Calculated properties

With r²SCAN, we obtain for TiW3Fe8 (space group P3m1) a Bader volume averaged over Ti sites of 9.8 Å^3, a Bader volume averaged over W sites of 17.1 Å^3 and a Bader volume averaged over Fe sites of 11.8 Å^3.